a thermal average over PBEsol's bands (fitted to HSE06's) predicts that NdCdAsO [#129] has an electron conductivity effective mass (HSE06) of 0.260 m_0.
a thermal average over PBEsol's bands (fitted to HSE06's) predicts that K₃Cd₂SbO₆ [#12] has an electron conductivity effective mass (HSE06) of 0.353 m_0.
a thermal average over PBEsol's bands (fitted to HSE06's) gives CdAlAsSe [#160] (carriers: electrons) an electron conductivity effective mass (HSE06) of 0.136 m_0.
a thermal average over PBEsol's bands (fitted to HSE06's) predicts that orthorhombic DyAlO₃ has an electron conductivity effective mass (HSE06) of 1.670 m_0 and a m*_h,cond (HSE06 bands) of 2.202 m_0.
a thermal average over PBEsol's bands (fitted to HSE06's, with spin-orbit coupling) gives LiAgGa₂Te₄ [#82] an electron conductivity effective mass (HSE06) of 0.177 m_0.
a thermal average over PBEsol's bands (fitted to HSE06's) gives AlSiP [#160] (remark: not converged) an electron conductivity effective mass (HSE06) of 0.428 m_0.
a thermal average over PBEsol's bands (fitted to HSE06's) predicts that MgCdZn₂S₄ [#82] (carriers: electrons) has an electron conductivity effective mass (HSE06) of 0.226 m_0.
a thermal average over PBEsol's bands (fitted to HSE06's) predicts that BaCu2O2 [I41/amd] has an electron conductivity effective mass (HSE06) of 0.389 m_0.
a thermal average over PBEsol's bands (fitted to HSE06's) predicts that CaP [P-62m] has an electron conductivity effective mass (HSE06) of 0.320 m_0.
a thermal average over PBEsol's bands (fitted to HSE06's) predicts that Mg₂ZnO₃ [#71] (carriers: electrons) has an electron conductivity effective mass (HSE06) of 0.331 m_0.
a thermal average over PBEsol's bands (fitted to HSE06's, with spin-orbit coupling) gives Sr₂SnSe₂S₂ [#40] an electron conductivity effective mass (HSE06) of 0.426 m_0 and a m*_h,cond (HSE06 bands) of 1.953 m_0.
a thermal average over PBEsol's bands (fitted to HSE06's) predicts that CdRh₂O₄ [#227] has an electron conductivity effective mass (HSE06) of 0.650 m_0.
a thermal average over PBEsol's bands (fitted to HSE06's) predicts that InGeO₃ [#162] has an electron conductivity effective mass (HSE06) of 0.268 m_0.
a thermal average over PBEsol's bands (fitted to HSE06's, with spin-orbit coupling) gives Ba₂GeSe₂S₂ [#40] an electron conductivity effective mass (HSE06) of 0.647 m_0 and a m*_h,cond (HSE06 bands) of 1.012 m_0.
a thermal average over PBEsol's bands (fitted to HSE06's) gives CuCdAlS3 [C2221] (carriers: electrons) an electron conductivity effective mass (HSE06) of 0.234 m_0.
a thermal average over PBEsol's bands (fitted to HSE06's) gives K₂CaP₂O₆ [#12] an electron conductivity effective mass (HSE06) of 0.699 m_0.
a thermal average over PBEsol's bands (fitted to HSE06's) predicts that chalcopyrite AgAlS2 [I-42d] has an electron conductivity effective mass (HSE06) of 0.252 m_0.
a thermal average over PBEsol's bands (fitted to HSE06's) predicts that NaScTe₂ [#166] has an electron conductivity effective mass (HSE06) of 0.591 m_0.
a thermal average over PBEsol's bands (fitted to HSE06's) gives ScInO₃ [#148] an electron conductivity effective mass (HSE06) of 0.458 m_0 and a m*_h,cond (HSE06 bands) of 2.222 m_0.
a thermal average over PBEsol's bands (fitted to HSE06's) gives ordered Mg₀.₅Zn₀.₅S [#33] (carriers: electrons) an electron conductivity effective mass (HSE06) of 0.251 m_0.
a thermal average over PBEsol's bands (fitted to HSE06's) predicts that LiNdO₂ [#14] has an electron conductivity effective mass (HSE06) of 1.367 m_0.
a thermal average over PBEsol's bands (fitted to HSE06's) predicts that LiBaP [#194] has an electron conductivity effective mass (HSE06) of 0.438 m_0.